DFT results

formula & space group & theory & hole mass (harmonic mean over directions) [m_e] & energy of mixing from SnGe4 and SnSi4 in the C2/m structure [meV/atom] \\
\hline
SnSi2Ge2 & Cm, #8 & r²SCAN & 0.119 & 10.38 \\